Crystal & Space group & System & Method & Remark & Result \\
\hline
Cu₂ZnSnS₄ & I4̄2m, #121 & arsenic-on-tin substitution, 1 in 4 & r2SCAN & - & substitution energy 1.7 eV \\
MoNi3 & Pmmn & (001) surface, 8.8 Å film & r2SCAN & - & specific surface energy 2.9 J/m2 \\
Nb3Fe7CoAl & P3m1 & neutral Al-on-Fe antisite (next to 6 Fe), 36-atom cell & r²SCAN+rVV10 & not the ground state & density of electronic states g(E) within roughly 0.4 eV on either side of the Fermi level 0.759 states/eV per atom; spin polarization ratio near the Fermi energy 19.14 %; total spin moment per cell 46 Bohr magnetons; largest on-site spin moment 2.544 Bohr magnetons \\
In₃GaAl₃P₇ & Imm2, #44 & neutral indium monovacancy (site 3 of 3), 28-atom cell, from the pure elements & PBEsol & - & ΔE_f 4.2 eV \\
ZrTi₄Co & P4/mmm, #123 & (110)-oriented surface, 8.4 Å film & r2SCAN & doubtful & ⟨d_NN⟩ 2.648 Å; slab thickness between the outermost nuclei 6.549 Å; shortest interatomic distance d_min 2.467 Å \\
ZnTiNb₂O₈ & P2, #3 & neutral titanium-on-niobium antisite defect (4-fold site), 24-atom cell & mBEEF & doubtful: the cell's symmetry or starting geometry may have kept it from a lower structure & calculated widest DOS gap near the Fermi level E_F 2.790 eV; calculated E_gap (HOMO-LUMO) 0.000 eV \\
SrMg₂Ti₂O₇ & Cm, #8 & - & PBEsol & - & calculated E_g 0.9 eV \\
Mg₈Au₃Bi₂ & Cmmm, #65 & - & SevenNet-l3i5 (machine-learned potential) & - & shear modulus (VRH average) 14.23 GPa; VRH-averaged elastic modulus E 38.41 GPa; Poisson's ratio ν_H in the Hill approximation 0.350; longitudinal wave velocity of the polycrystalline aggregate 3.125 km s⁻¹; transverse elastic wave velocity in the polycrystal 1.501 km s⁻¹; elastic-constant Debye temperature T_D 173.4 K \\
ZrTeSe₄ & P2/m, #10 & ultrathin sheet, 2 layers & mTASK & - & valence band maximum below the vacuum level 5.7 eV \\
Mg₄PdAu₂ & R3̄m, #166 & - & r2SCAN & - & volume per atom 19 Å³ per atom \\
ZrTa₂ & Fd3̄m, #227 & neutral tantalum monovacancy, 24-atom cell, Ta-rich & PET-OMat-S (machine-learned potential) & - & ΔE_f 1.9 eV \\
ScNi₄As₂ & P4₂/mnm, #136 & zirconium-on-scandium substitution, 1 in 4 & LDA & doubtful: it includes the strain energy of another functional's geometry & substitution energy 0.2 eV \\